First-principles data

Compound  Symmetry  Theory  ΔE relative to Pmc21 [meV per atom]
ordered Mg₀.₅Zn₀.₅O  P3m1, no. 156  DFT-PBE  2.30
ordered CdSe₀.₅Te₀.₅  R3m, no. 160  DFT-PBE  3.74
ordered Ga₀.₅Al₀.₅N  P3m1, no. 156  DFT-PBE  5.42
ordered Cd₀.₅Zn₀.₅O  P3m1, no. 156  DFT-PBE  36.63